First-principles data

r2SCAN run on MgPt7In2P2 in I4/mmm, no. 139 finished: imaginary part of the interband dielectric function at 0.5 eV = 131, imaginary part of the interband dielectric function at 0.75 eV = 62, imaginary part of the interband dielectric function at 1 eV = 42, imaginary part of the interband dielectric function at 1.25 eV = 28, imaginary part of the interband dielectric function at 1.5 eV = 28, imaginary part of the interband dielectric function at 2 eV = 26
r2SCAN run on CuZn4 in Cm finished: imaginary part of the interband dielectric function at 0.5 eV = 42, imaginary part of the interband dielectric function at 0.75 eV = 46, imaginary part of the interband dielectric function at 1 eV = 41, imaginary part of the interband dielectric function at 1.25 eV = 23, imaginary part of the interband dielectric function at 1.5 eV = 24, imaginary part of the interband dielectric function at 2 eV = 18
r2SCAN run on MgPt6Al8 in R-3, no. 148 finished: imaginary part of the interband dielectric function at 3 eV = 12, imaginary part of the interband dielectric function at 5 eV = 6.7
r2SCAN run on LaPtSn in P-62m, no. 189 finished: imaginary part of the interband dielectric function at 0.5 eV = 24, imaginary part of the interband dielectric function at 0.75 eV = 23, imaginary part of the interband dielectric function at 1 eV = 21, imaginary part of the interband dielectric function at 1.25 eV = 27, imaginary part of the interband dielectric function at 1.5 eV = 29, imaginary part of the interband dielectric function at 2 eV = 23